DFT results

Task: estimate the r²SCAN result for FeSbTe in P21/c (no spin).
Answer: theoretical direct band gap 0.56 eV

Task: estimate the HSE06 result for SnClF in Pnma.
Answer: theoretical direct band gap 4.14 eV

Q: What does HSE06 give for As1 Na1 Sr1 in P-62m?
A: The theoretical direct band gap is 1.55 eV.

Q: What does HSE06 give for delafossite copper tantalum nitride in R-3m?
A: The theoretical direct band gap is 1.73 eV.